Simulation summary

Within DFT-r2SCAN, MoCu in Pmma is found to have a density of states within about 0.2 eV of the Fermi level of 0.677 states/eV per atom and a mean Fermi velocity of 4.313 10⁵ m/s.
Within DFT-r2SCAN, W3Pt in Pm-3n is found to have a density of states within about 0.2 eV of the Fermi level of 0.874 states/eV per atom, a shear modulus (Hill average) of 110.4 GPa, a Young's modulus (Hill average) of 296.9 GPa, an elastic constant C11 of 615.8 GPa, an elastic constant C12 of 170.8 GPa and an elastic constant C44 of 66.19 GPa.
Sn2Te2Se in Cmc21, No. 36 (-1.5% strain applied along the [100] axis) was studied in DFT-PBEsol, where its density of states within about 0.2 eV of the Fermi level equals 0.487 states/eV per atom, its energy relative to the unstrained cell equals 0.428 meV/atom and its uniaxial stress, positive in tension equals -0.392 GPa.
Within DFT-r2SCAN, V4TiC5 in R-3m, No. 166 is found to have a density of states within about 0.2 eV of the Fermi level of 0.397 states/eV per atom.